First-principles data

## amorphous indium gallium zinc oxide with an atomic ratio of In:Ga:Zn = 5:1:3, Zn atom (neighbours O at 1.90, 1.97 and 1.99 Å; H at 1.66 Å; nearest metal Zn at 2.63 Å; 1.66 Å from the defect) at an O vacancy holding one H (charge +1; as H on metal; the missing O was bonded to 2 In and 2 Zn; nearest metals Zn at 1.8 Å, In at 2.2 Å, In at 2.2 Å, Zn at 2.9 Å and Zn at 3.5 Å)
HSE06 ΔSCF on r²SCAN geometries results
remark: not checked against measurements; a learned potential made the glass; without the cell's charged background, about 0.2 eV higher per unit of positive charge
Zn 2p core-level shift (CLS) from the mean Zn binding energy in the pristine film: 0.42 eV

## amorphous indium gallium zinc oxide with an atomic ratio of In:Ga:Zn = 3:1:1, Ga atom (bonded to 4 O; 3.63 Å from the defect) at an O vacancy (charge +2; the missing O was bonded to 1 In, 1 Ga and 1 Zn; nearest metals In at 2.1 Å, Ga at 2.1 Å, Zn at 2.4 Å, In at 3.2 Å and Ga at 3.3 Å)
LAK on r²SCAN geometries results
remark: such values missed their lab check; a learned potential made the glass
⁷¹Ga quadrupole coupling constant (C_Q): 16.8 MHz

## tantalum(III) nitride (No. 189), diffusion of interstitial Br, kick-out configuration with Br in place of N at the energy minimum, transport along the fastest axis [001]
RPBE + harmonic transition-state theory on rescaled r²SCAN geometries and vibrations results
remark: not checked against measurements; the small cell strains the interstitial, raising its energy; the small cell strains the saddle, raising its energy; one saddle of the network is mostly a move of host atoms, with an assumed prefactor; a lower path may have been missed; most of the impurity would be trapped at vacancies, so a measured diffusivity would be lower
log₁₀ D (D in m²/s) at 100 °C: -51.1
log₁₀ D (D in m²/s) at 400 °C: -31.0
log₁₀ D (D in m²/s) at 800 °C: -21.8
effective activation energy of diffusivity, −k_B d(ln D)/d(1/T), at 400 °C: 3.31 eV
log₁₀[D₀/(m² s⁻¹)] at 400 °C: -6.2

## amorphous indium zinc oxide with an atomic In:Zn ratio of 1:2, O atom (bonded to 1 In and 3 Zn; 3.19 Å from the defect) at an O vacancy holding one H (charge +1; as H on metal; the missing O was bonded to 5 Zn; nearest metals Zn at 1.9 Å, Zn at 2.0 Å, Zn at 2.1 Å, Zn at 2.4 Å and Zn at 2.5 Å)
r2SCAN results
remark: not checked against measurements; a learned potential made the glass; without the cell's charged background, about 0.2 eV higher per unit of positive charge; with the core hole its sign may differ
O 1s binding energy shift in the initial-state approximation, relative to the O mean in the pristine film: -0.65 eV
initial-state O 1s core-level shift (CLS) from the same atom's binding energy in the pristine structure: -0.18 eV

## gaseous V(NtBu)H3, name: (tert-butylimido)trihydridovanadium
ωB97M-V//ωB97X-D3(BJ) results
V 3d weight in the excess-electron MO of the relaxed anion: 90 %
H 1s weight in the excess-electron MO of the relaxed anion: 5 %
RMS radius of the excess-electron orbital in the relaxed anion: 1.1 Å

## m-zirconium oxide, C(O), O site, CN = 4 (Zr), d_avg = 2.21 Å, M = 1 μB (q = -1), 0 μB (q = -2)
DD-r²SCAN results
remark: one charge is never the lowest (negative U)
(−/2−) thermodynamic transition level above the valence band edge: 3.25 eV
(−/2−) thermodynamic transition level below the conduction band edge: 2.76 eV

## SiO2/4H-SiC (polar faces), C atom (bonded to 4 Si at 1.75 to 1.88 Å; 2.5 Å from the defect's centre; 1.6 Å into the 4H-SiC from the interface at the Si face (0001) of 4H-SiC) at a C dangling bond (backed by three Si, a C adatom over a second-layer C) with N in place of the C (charge 0; 0.3 Å into the amorphous SiO2 from the interface at the Si face (0001) of 4H-SiC) in a stack
HSE06 results
remark: one small model of the interface; atoms move off their sites
IAO-derived net atomic charge q(C) in the ground state: -1.12 e

## germanium (No. 227), ordered alloy with In substituting for 1 of 16 Ge atoms, F-43m Ge15In cell, zero net charge, [111] tensile loading, transverse and shear stresses relaxed
HSE06 on r²SCAN geometries results
remark: on a coarse k-mesh that may miss the band edges
bandgap between the highest occupied and lowest unoccupied states at the maximum of the r2SCAN stress–strain curve (zero if the guest species contributes free carriers): 0.00 eV

## monoclinic hafnium dioxide, (W(Hf) + Ca(Hf)) complex, charge -2, spin 1, about C1 symmetry, nucleus: O with 2 Hf at 2.04 to 2.09 Å and 1 W at 2.07 Å, 2.07 Å from the atom with the most spin
DD-PBE0 on HSE06 geometries results
isotropic hyperfine parameter a for ¹⁷O: 2.48 MHz
¹⁷O dipolar hyperfine coupling T (A∥ = a_iso + 2T): -2.60 MHz
¹⁷O quadrupole coupling constant: -2.87 MHz
Voronoi atomic spin population ρ: 0.080 electrons

## amorphous indium zinc oxide with an atomic In:Zn ratio of 1:5, Zn atom (bonded to 4 O at 1.96 to 2.05 Å), quenched, defect-free, sample ID 5
r2SCAN results
remark: such values missed their lab check; a learned potential made the glass
⁶⁷Zn quadrupole coupling constant (C_Q): -18.9 MHz
EFG asymmetry parameter η: 0.24

## gallium monoarsenide, (V(As) + Te(As)) complex, spin-polarized, total moment 0 μB at charge state +2 and 1 μB at charge state +1
DD-r²SCAN results
remark: one charge is never the lowest (negative U)
(2+/+) thermodynamic transition level above the valence band edge: 0.61 eV
(2+/+) thermodynamic transition level below the conduction band edge: 0.74 eV

## tetragonal (P42/nmc) HfO2 with Al on 12.5% of the cation sites and compensating vacancies on 3.12% of the O sites, clamped to the polar phase's (111) plane at -2% biaxial strain, in its own lowest orientation, one quasi-random Hf28Al4O62 cell
LDA results
remark: the same calculation in r2SCAN+rVV10 missed its lab check; a more distorted form of the stress-free polar phase is lower; the tetragonal cell is distorted, and is tetragonal only on average
energy relative to the polar orthorhombic Pca2_1 film: -73.9 meV per formula unit

## alpha-quartz SiO2 (P3221), Al on Si's site next to interstitial Na, charge +1, spin 1/2, about C1 symmetry, nucleus: O with 2 Si at 1.60 to 1.63 Å, 2.57 Å from the atom with the most spin
PBEsol on HSE06 geometries results
remark: HSE06, which gave the structure, may spread the hole too far
isotropic hyperfine parameter a for ¹⁷O: -6.58 MHz
¹⁷O dipolar hyperfine coupling T (A∥ = a_iso + 2T): -13.4 MHz
¹⁷O quadrupole coupling constant: -4.55 MHz
Voronoi atomic spin population ρ: 0.082 electrons

## Al1 Os1 (No. 221), Rh(Os), element-rich limits at μ_i = μ_i(pure element) or where a vacancy formation energy reaches zero, other compounds neglected
r2SCAN results
remark: not checked against measurements
solution energy of Rh under Os-rich conditions, relative to bulk Rh: -1.45 eV
solution energy of Rh under Al-rich conditions, relative to bulk Rh: -2.34 eV

## 4H-carborundum, (N(C) + C(Si)) complex, 4H polytype, charge -1, on the Si site with 4 C at 1.88 to 1.89 Å and the C site with 4 Si at 1.88 to 1.90 Å, atom: N with 3 Si at 1.77 Å, part of the defect
PBEsol ΔSCF on r²SCAN geometries results
remark: such values missed their lab check
N 1s core-level binding energy shift relative to substitutional N on the C site in charge state +1: -2.25 eV

## Al1 Ir1 (No. 221), vacancy-mediated Co diffusion, substitutional on the Al site, paired with V_Al
RPBE on r²SCAN geometries results
remark: not checked against measurements; activation energies built on it missed their lab check
3D migration barrier: 2.48 eV
maximum saddle-point energy of the dopant-moving jumps, with the lowest dopant–vacancy pair as zero: 2.48 eV